r2SCAN+rVV10 predicts that cubic Bi2Ir2O7 (111) on a hexagonal Li3P (0001) substrate (remark: this method failed a lab check: work of separation) has a work of separation of 1.84 J/m².
r2SCAN+rVV10 gives Pnma GeS(001) on Pm-3m BaSnO3(110) a work of separation of 0.678 J/m², a shortest distance across of 1.83 Å and an interface dipole of -0.487 eV.
r2SCAN+rVV10 predicts that tetragonal XeF2 (101) on a cubic Ge (100) substrate has a shortest distance across of 1.78 Å and an interface dipole of 0.364 eV.
r2SCAN+rVV10 predicts that tetragonal In (110) on a hexagonal TaGe2 (10-10) substrate, fit 2 has a work of separation of 1.83 J/m², a shortest distance across of 2.84 Å and a contact potential of 0.0769 eV.
r2SCAN+rVV10 predicts that hexagonal CuAlO2 (10-10) on a hexagonal MoSe2 (0001) substrate has a work of separation of 0.403 J/m², a shortest distance across of 3.09 Å and an interface dipole of -0.112 eV.
r2SCAN+rVV10 with HSE06 band edges predicts that the orthorhombic Pb2OClF (010)/cubic Ge (110) heterojunction, fit 3 has a valence offset (film less substrate) of -2.26 eV and a conduction offset (film less substrate) of 0.402 eV.
r2SCAN+rVV10 gives cubic Pd (111) on a hexagonal MoS2 (0001) substrate (remark: this method failed a lab check: work of separation) a work of separation of 1.39 J/m².
r2SCAN+rVV10 predicts that cubic ZnGa2O4 (100) on a cubic RbAu (100) substrate, fit 2 has a work of separation of 1.68 J/m², a shortest distance across of 2.17 Å and an interface dipole of 0.792 eV.
r2SCAN+rVV10 predicts that monoclinic MgWO4 (110) on an orthorhombic BaZnF4 (010) substrate has a work of separation of 0.631 J/m², a shortest distance across of 1.98 Å and an interface dipole of 0.917 eV.
r2SCAN+rVV10 with HSE06 band edges predicts that P-4m2 Ga2AsP(112) [zincblende (110)] on Ia-3 Y2O3(110) has a valence offset (film less substrate) of 3.56 eV and a conduction offset (film less substrate) of -0.363 eV.
HSE06 with r2SCAN's spin-orbit shift predicts that a PtS2/HgI2 heterobilayer has a theoretical lower sheet's gap of 2.56 eV and a theoretical upper sheet's gap of 2.62 eV.
HSE06 + spin-orbit coupling predicts that the junction between CdTe0.75Se0.25 and Hg0.4375Cd0.5Mg0.0625Te on CdTe(001) has an electron barrier from the first layer into the second of -0.259 eV, a hole barrier from the first layer into the second of -0.229 eV, a theoretical first layer's gap of 1.09 eV and a theoretical second layer's gap of 0.599 eV.
r2SCAN+rVV10 with HSE06 band edges gives P63mc MgTe(11-20) on P4mm PbTiO3(100) a valence offset (film less substrate) of 1.67 eV and a conduction offset (film less substrate) of 1.93 eV.
r2SCAN+rVV10 gives tetragonal TaAs (101) on an orthorhombic SiSe2 (010) substrate (remark: this method failed a lab check: work of separation) a work of separation of 0.496 J/m².
r2SCAN+rVV10 with HSE06 band edges predicts that Fm-3m YSe(100) on P-3m1 Ce2N2Se(01-11) (remark: this method failed a lab check: a barrier's change between two metals on one substrate) has an electron barrier of 0.540 eV and a hole barrier of 1.34 eV.
r2SCAN+rVV10 with HSE06 band edges gives Cu (001) bonded to HfO2 (101) (tetragonal zirconia type) an electron barrier of 2.19 eV.
r2SCAN+rVV10 with HSE06 band edges predicts that Fd-3m ScNi2(100) on I41/a ZrGeO4(001) (remark: this method failed a lab check: a barrier's change between two metals on one substrate) has an electron barrier of 1.66 eV and a hole barrier of 4.16 eV.
r2SCAN+rVV10 with HSE06 band edges gives the orthorhombic PbZrO3 (001)/orthorhombic BaTiO3 (010) heterojunction a valence offset (film less substrate) of 1.91 eV and a conduction offset (film less substrate) of 1.93 eV.
r2SCAN+rVV10 predicts that cubic Ag (100) on a cubic LiCl (100) substrate (remark: this method failed a lab check: work of separation) has a work of separation of 0.383 J/m².
r²SCAN gives Y6Cu2In (Immm) a bulk modulus of 56 GPa.
r2SCAN+rVV10 predicts that rhombohedral NiCl2 (0001) on a cubic BaSnO3 (100) substrate has a work of separation of 0.361 J/m², a shortest distance across of 3.06 Å and an interface dipole of -0.402 eV.
r²SCAN gives Ni2As (Cmc2_1) a volume of 12.2 Å³/atom.
r2SCAN+rVV10 predicts that tetragonal Sn (101) on an orthorhombic PdGe (111) substrate, fit 2 has a work of separation of 1.81 J/m², a shortest distance across of 2.62 Å and a contact potential of -0.0645 eV.
r2SCAN+rVV10 predicts that P31c Si3N4(10-10) on Pm-3m SrTiO3(110) has a work of separation of 3.17 J/m², a shortest distance across of 1.65 Å and an interface dipole of 3.19 eV.